| Formula | Case | Method | Remark | log10 of the forward Arrhenius prefactor in s⁻¹ at 250 °C | lg(k_forward/s⁻¹) at 250 °C |
|---|---|---|---|---|---|
| amorphous SiO2 with 4.1 OH per nm² | reaction C4H10O3P* + H* → C4H10 + HO3P* at a full inhibitor layer of butylphosphonic acid (bound by BuPO3H2 + OH* → PC4H10O3* + H2O; 3.4 per nm²), 1.45 nm² cell | transition-state theory on r²SCAN+rVV10 | this method missed its lab check on layers' densities and losses; one patch of a glass that a learned potential made; the slab has a lower form; with estimated vibrations | 12.8 | -18.8 |
| W native oxide, modeled as a-WO3 with 4.1 OH/nm² | reaction C2H5O* → C2H4O + H* at a full inhibitor layer of ethanol (bound by EtOH + OH* → C2H5O* + H2O; 3.4 per nm²), 1.46 nm² periodic slab model | transition-state theory on r²SCAN+rVV10 | this method missed its lab check on layers' densities and losses; may be too low, as electrons probably enter the slab's coarsely sampled conduction band; one patch of a glass that a learned potential made; with estimated vibrations | 12.9 | -7.2 |
| bare TiSi2 (C54) (001) | reaction C4H10O3P* → C4H9* + HO3P* at a full inhibitor layer of butylphosphonic acid (bound by BuPO3H2 → PC4H10O3* + H*; 3.8 per nm²), 1.57 nm² periodic slab model | transition-state theory on r²SCAN+rVV10 | this method missed its lab check on layers' densities and losses; the slab has a lower form; with estimated vibrations | 13.3 | -16.6 |
| bare (110) face of molybdenum | reaction C4H10O3P* → C4H9* + HO3P* at a full inhibitor layer of butylphosphonic acid (bound by BuPO3H2 → PC4H10O3* + ½ H2; 5.9 per nm²), 1.54 nm² periodic slab model | transition-state theory on r²SCAN+rVV10 | this method missed its lab check on layers' densities and losses; a lower path may exist; a structure isn't fully relaxed; other bonds change too; with estimated vibrations | 13.4 | -41.0 |